DFT results

cubic BAs (space group F4̄3m), Shockley partial of 90° character, Burgers vector 1/6⟨112⟩, line along ⟨110⟩, glide plane (111), core structure: glide set, with the double-period reconstruction, dipole array with cores 17 Å apart by r²SCAN (remark: not checked against measurements) → shortest B-As bond (at the B core) 2.00 Å, longest B-As bond (at the B core) 2.22 Å, B-B bond length (at the B core) 1.79 Å